DFT results

[PW91] tetragonal Al3Li in I4/mmm, no. 139, (100) slab, 10.1 Å thick film: DOS near EF (about ±0.2 eV) = 0.395 states/eV per atom
[DFT (r2SCAN)] PtNiGe2 in P21/c, (010) surface, 5.9 Å film: DOS near EF (about ±0.2 eV) = 0.361 states/eV per atom
[DFT (r2SCAN)] 1T-PtSSe (remark: doubtful): DOS near EF (about ±0.2 eV) = 0.113 states/eV per atom
[PBE+D3(BJ)] triclinic WMoNbS6 in P1, no. 1, atomically thin sheet, 2L: DOS near EF (about ±0.2 eV) = 0.411 states/eV per atom